Simulation summary

| compound | symmetry | system | method | N(E) within ~0.2 eV of EF [states/eV per atom] |
|---|---|---|---|---|
| HgPb2Se3SnTe | Pm | pressure: 6 GPa | optB88-vdW | 0.197 |
| NbPb2S5Se | P3m1 | in the unit cell of NbSn2S5Se | hybrid DFT (HSE06) | 0.233 |